First-principles data

Crystal & Symmetry & Theory & Result \\
\hline
triclinic C$_{13}$H$_{12}$O$_2$ & P$\bar{1}$ & r2SCAN+rVV10 & E above hull 197 meV per atom; E$_{coh}$ 5.10 eV/atom; ρ$_{calc}$ 1.38 g/cc \\
monoclinic strontium tin iodide Sr$_4$SnI$_4$ & C2/m & r2SCAN+rVV10 & effective mass of holes in the b direction 0.25 mₑ; m$_h$* (13° from a*) 7.3 mₑ; m$_h$* (13° from c) 11 mₑ \\
AcCmN2 & R-3m & hybrid DFT (HSE06) & calculated E$_{gap}$ 0.00 eV \\
tetragonal iron germanide Fe$_2$Ge & I4/mmm & DFT (r2SCAN) & average volume per atom 12.7 Å³ per atom \\
orthorhombic iridium zinc boride Ir$_2$Zn$_2$B & Cmcm & DFT (r2SCAN) & free-carrier plasma energy without interband screening 3.44 eV; smallest eigenvalue of the unscreened plasma frequency tensor 1.73 eV; lowest plasmon energy ħω_pl 21.94 eV; solar absorptance of an opaque sample 49 %; VLT (10 nm film) 28 %; hyperbolic spectral bandwidth Δ(ħω) 0.00 eV \\
pyrope (Mg$_3$Al$_2$Si$_3$O$_{12}$) & - & DFT (r2SCAN) & energy offset between the first and second valence bands 0.00 eV \\
orthorhombic SrAg$_4$Ga intermetallic & Cmmm & DFT (r2SCAN) & average volume per atom 21.0 Å³ per atom \\
TiRh3Zn2 & P4/mmm & DFT (r2SCAN) & 3d orbital population per Ti atom (occupied states) 2.7; Ti 3d-band center vs. E$_F$ (occupied states) -2.91 eV; 4d orbital population per Rh atom (occupied states) 8.6; Rh 4d-band center vs. E$_F$ (occupied states) -2.63 eV; 3d orbital population per Zn atom (occupied states) 10; Zn 3d-band center vs. E$_F$ (occupied states) -6.98 eV \\
triclinic C$_7$H$_{10}$N$_6$O$_8$S & P$\bar{1}$ & r2SCAN+rVV10 & E above hull 467 meV per atom; E$_{coh}$ 4.40 eV/atom; ρ$_{calc}$ 1.86 g/cc \\
hexagonal RuRh intermetallic & P$\bar{6}$m2 & DFT (r2SCAN) & L* 89; a* coordinate in CIELAB color space 0.00; CIE b* 1; CIELAB chroma C* 1 \\
orthorhombic HfTi$_3$Ni$_2$ intermetallic & Cmcm & DFT (r2SCAN) & absolute value of the nuclear quadrupole coupling constant of nickel 12.2 MHz; max. NQR freq. (Ni) 6.64 MHz \\
rhombohedral Zn$_2$(BO$_3$)Br & R$\bar{3}$c & r2SCAN+SOC & VB spin splitting 0.00 meV; spin-splitting coefficient α$_{VB}$ 0.00 eV Å; spin splitting Δ$_{CB}$ 0.00 meV; SOC-induced spin-splitting parameter α (conduction band) 0.00 eV Å \\
Ca3ScGa4 & P4/mmm & DFT (r2SCAN) & L* 81; a* coordinate in CIELAB color space -2; CIE b* 2; CIELAB chroma C* 3 \\
Ca2Pd2Au15 & R-3m & DFT (r2SCAN) & shortest Au–Au distance 2.75 Å; shortest Pd–Pd distance 2.77 Å; minimum Ca–Pd interatomic distance 3.20 Å \\
NaLiTcO4 & Cmcm & hybrid DFT (HSE06) & calculated E$_{gap}$ 2.02 eV \\
Ba3In4O9 & R32 & DFT (r2SCAN) & basal-plane hole effective mass 1.8 mₑ; m$_h$* along c 12 mₑ \\